First-principles data

Formula & Case & Functional & Remark & Mean length of the stretching bonds [Å] \\
\hline
(101) surface of low cristobalite (SiO$_{2}$) carrying 2.4 Me3SiO and 2.4 OH groups per nm² & band of the antisymmetric Si-C stretch of CH3 bonded to Si (mixed with the rock of CH3 bonded to Si; 3 modes per cell), lateral cell size 1.6 nm² & rev-vdW-DF2 & one of several forms of this termination & 1.871 \\